r2SCAN ΔSCF on HSE06 geometries predicts that a C atom (bonded to 1 H at 1.11 Å and 3 Si at 1.94 to 1.98 Å; bonded to the added H; 3.8 Å into the 4H-SiC from the interface) at interstitial H (charge +1; 4.8 Å into the 4H-SiC from the interface) in a stack of model of the nitrided SiO₂–4H-SiC(112̄0) interface (remark: atoms' shifts narrowly missed their lab check; one small model of the interface) has a defect-induced shift in the C 1s binding energy of the same atom of 1.68 eV.
r2SCAN ΔSCF on r2SCAN+rVV10 geometries predicts that a C atom (in CHO2; bonded to H and 2 O) of reacted HCOOH (split into CHO2 (on Ti) and H (on O)) on bare r-TiO₂(110) (rutile phase) (at a coverage of 0.87/nm²) (remark: not checked against measurements; other products may be lower; less sure, as electrons probably drifted into a level that the hole pulls down) has a C 1s BE relative to that of C coordinated to H and 2 O in HCOOH vapor of -1.20 eV and a final-state relaxation contribution to the C 1s core-level binding-energy shift vs. gaseous HCOOH (C bonded to H and 2 O) of -2.47 eV.
r2SCAN ΔSCF on r2SCAN+rVV10 geometries gives a C atom (bonded to 2 H and 2 C) of intact adsorbed butanal on bare W(110) (coverage 0.88 per nm²) (remark: not checked against measurements) a core-level C 1s binding-energy shift (relative to C bonded to 2 H and 2 C in gaseous butanal, 1.52 and 1.52 Å from its heavy neighbours, after adding the adsorbate-free surface's work function) of -0.95 eV, an initial-state part of the C 1s shift (relative to C bonded to 2 H and 2 C in gaseous butanal, 1.52 and 1.52 Å from its heavy neighbours, after adding the adsorbate-free surface's work function) of 1.15 eV and a final-state (screening) part of the C 1s shift (relative to C bonded to 2 H and 2 C in gaseous butanal, 1.52 and 1.52 Å from its heavy neighbours, after adding the adsorbate-free surface's work function) of -2.10 eV.
PBEsol ΔSCF on r2SCAN+rVV10 geometries predicts that a C atom (in C2H6Al; bonded to 3 H and Al; one of 2 alike) of the adsorbed product of the step Si-H* + AlMe3 → Si-AlMe2* + CH4 on Si₀.₅Ge₀.₅(100)-(2×1) slab whose dimer atoms each carry one H (at a coverage of 0.82/nm²) (remark: not checked against measurements; one random arrangement of the alloy; the product may have lower forms) has a C 1s BE shift from the vapor-phase AlMe3 value for C with bonds to 3 H and Al of -0.99 eV.
r2SCAN ΔSCF on r2SCAN+rVV10 geometries gives a C atom (bonded to 3 H and Al; C-Al 1.99 Å) of intact adsorbed AlMe3 on amorphous HfO2 with 6.7 F per nm² (coverage 0.84 per nm²) (remark: not checked against measurements; one small patch, and a learned potential made the glass; the surface is metastable, as it has a lower form) a C 1s BE shift from the vapor-phase AlMe3 value for C with bonds to 3 H and Al of -0.71 eV, a C 1s BE shift (initial-state only, vs. C bound to 3 H and Al in Me3Al gas) of 0.59 eV and a final-state effect on the carbon 1s binding-energy shift relative to carbon bonded to 3 H and Al in gas-phase TMA of -1.30 eV.
r2SCAN ΔSCF on r2SCAN+rVV10 geometries predicts that a C atom (bonded to H, 2 C and Co; one of 5 alike) of intact adsorbed CoCp(CO)2 on hydroxylated m-ZrO₂(1̄11) at a bridging OH coverage of 4.5 nm⁻² (at a coverage of 0.75/nm²) (remark: not checked against measurements) has a core-level C 1s binding-energy shift (relative to C bonded to H, 2 C and Co in gaseous CoCp(CO)2) of -0.49 eV, an initial-state part of the C 1s shift (relative to C bonded to H, 2 C and Co in gaseous CoCp(CO)2) of 0.48 eV and a final-state (screening) part of the C 1s shift (relative to C bonded to H, 2 C and Co in gaseous CoCp(CO)2) of -0.97 eV.
PBEsol ΔSCF on r2SCAN+rVV10 geometries gives a C atom (in C7H15N2, which has no bond to the surface; bonded to N and 2 C; one of 2 alike) of reacted N,N'-dimethyl-2,4-pentanediimine (enamine) (turned into C7H15N2 (with H from the slab, with no bond to the surface)) on hydroxylated α-cristobalite SiO₂(101) (single silanols, 4.9 OH/nm²) (at a coverage of 0.61/nm²) (remark: not checked against measurements; other products may be lower) a core-level C 1s binding-energy shift (relative to C bonded to N and 2 C in gaseous Hnacnac, a mean over 2 such atoms) of 1.31 eV.
r2SCAN ΔSCF on r2SCAN+rVV10 geometries gives a C atom (bonded to H, O and 2 C; one of 4 alike) of intact adsorbed Ti(OiPr)4 on bare Ru(0001) surface (at a coverage of 0.63/nm²) (remark: not checked against measurements) a core-level C 1s binding-energy shift (relative to C bonded to H, O and 2 C in gaseous Ti(OiPr)4, after adding the adsorbate-free surface's work function) of -0.52 eV, an initial-state part of the C 1s shift (relative to C bonded to H, O and 2 C in gaseous Ti(OiPr)4, after adding the adsorbate-free surface's work function) of 1.96 eV and a final-state (screening) part of the C 1s shift (relative to C bonded to H, O and 2 C in gaseous Ti(OiPr)4, after adding the adsorbate-free surface's work function) of -2.48 eV.
r2SCAN ΔSCF on r2SCAN+rVV10 geometries gives a C atom (in C2H5; bonded to 3 H and C) of reacted GaEt3 (split into C4H10Ga (on Ge) and C2H5 (on Ge)) on clean (100) surface of germanium with p(2×2) ordering of buckled dimers (at a coverage of 0.78/nm²) (remark: not checked against measurements; other products may be lower) a ΔBE(C 1s) vs. C bonded to 3 H and C in GaEt3(g) of -0.95 eV, an initial-state part of the C 1s shift (relative to C bonded to 3 H and C in gaseous GaEt3) of 0.84 eV and a ΔEFS(C 1s) relative to C bonded to 3 H and C in gaseous GaEt3 of -1.79 eV.
HSE06 ΔSCF on r2SCAN+rVV10 geometries gives a C atom (in CH3; bonded to 3 H, and to Si of the surface) of reacted AlMe3 (split into C2H6Al (on Si) and CH3 (on Si)) on clean silicon (111) surface with its 2×2 adatom–rest-atom reconstruction (at a coverage of 0.65/nm²) (remark: not checked against measurements; the real surface's full reconstruction is left out; other products may be lower) a C 1s BE shift from the vapor-phase AlMe3 value for C with bonds to 3 H and Al of -0.96 eV.
r2SCAN ΔSCF on r2SCAN+rVV10 geometries gives a C atom (bonded to 3 H and Si; one of 2 alike) of intact adsorbed SiMe2(NMe2)2 on bare Ta(110) surface (at a coverage of 0.81/nm²) (remark: not checked against measurements; at best metastable, as a reacted form is lower) a C 1s CLS (reference: C bonded to 3 H and Si in gaseous BDMADMS, adsorbate-free surface WF added) of -0.03 eV, an initial-state part of the C 1s shift (relative to C bonded to 3 H and Si in gaseous SiMe2(NMe2)2, after adding the adsorbate-free surface's work function) of 2.15 eV and a final-state (screening) part of the C 1s shift (relative to C bonded to 3 H and Si in gaseous SiMe2(NMe2)2, after adding the adsorbate-free surface's work function) of -2.18 eV.
r2SCAN ΔSCF on r2SCAN+rVV10 geometries predicts that a C atom (bonded to 2 H and 2 C; one of 2 alike) of intact adsorbed (1,3-cyclohexadiene)(methylcyclopentadienyl)iridium on bare Ir(111) surface (at a coverage of 0.98/nm²) (remark: not checked against measurements; partly dissociated, with a bond stretched by over 18%; the hole is probably overscreened in this small cell; a charge-transfer final state, so the main line may lie higher) has a core-level C 1s binding-energy shift (relative to C bonded to 2 H and 2 C in gaseous Ir(MeCp)(chd), after adding the adsorbate-free surface's work function) of 0.57 eV.
HSE06 ΔSCF on r2SCAN+rVV10 geometries gives a C atom (in a molecule with no bond to the surface; bonded to 3 H and Hf) of intact adsorbed Hf(MeCp)2Me(OMe) on hydroxylated alpha-phase Al₂O₃ (0001) with 15.3 × 10¹⁴ bridging OH groups per cm² (at a coverage of 0.73/nm²) (remark: not checked against measurements) a core-level C 1s binding-energy shift (relative to C bonded to 3 H and Hf in gaseous Hf(MeCp)2Me(OMe)) of -0.55 eV.
RPBE ΔSCF on r2SCAN+rVV10 geometries predicts that a C atom (in C6H18N3Ti; bonded to 3 H and N; one of 2 alike) of the adsorbed product of the step N-Ti(NEtMe)3* + NH3 → N-Ti(NH2)(NEtMe)2* + HNEtMe (earlier: Ti(NEtMe)4 binds at N-H and loses NEtMe as HNEtMe) on NH/TiN(111) (1 ML, bulk-continuation N sites) (at a coverage of 1.08/nm²) (remark: not checked against measurements; an idealized termination; the product may have lower forms; the hole is probably overscreened in this small cell) has a core-level C 1s binding-energy shift (relative to C bonded to 3 H and N in gaseous Ti(NEtMe)4, a mean over 4 such atoms, after adding the adsorbate-free surface's work function) of -2.42 eV.
HSE06 ΔSCF on r2SCAN+rVV10 geometries predicts that a C atom (bonded to 3 H and Si; C-Si 1.86 Å) of intact adsorbed SiMe3(NMe2) on C-type (bixbyite) In₂O₃(111) without adsorbates (at a coverage of 0.56/nm²) (remark: not checked against measurements) has a C 1s core-electron binding energy (CEBE) relative to that of C with 3 H and one Si as bonded neighbours in the free Me3SiNMe2 molecule of -0.53 eV.
r2SCAN ΔSCF on r2SCAN+rVV10 geometries gives a C atom (in C4H12HfN2; bonded to 3 H and N; one of 4 alike) of the adsorbed product of the step N-H* + N-Hf(NMe2)3* → (N)2Hf(NMe2)2* + HNMe2 (earlier: Hf(NMe2)4 binds at N-H and loses NMe2 as HNMe2) on NH₂/NH-terminated β-Si₃N₄(0001) with 6.0 NH₂ nm⁻² and 6.0 NH nm⁻² (at a coverage of 0.67/nm²) (remark: not checked against measurements; the product may have lower forms) a C 1s core-level shift (CLS) vs. C bonded to 3 H and N in gas-phase TDMAH, averaged over 8 such atoms of -1.15 eV, an initial-state term of the C 1s BE shift, ref. C bonded to 3 H and N in gaseous Hf(NMe2)4 (average of 8 such atoms) of -0.36 eV and a final-state effect on the carbon 1s binding-energy shift relative to carbon bonded to 3 H and N in gas-phase Hf(NMe2)4, averaged over 8 such sites of -0.79 eV.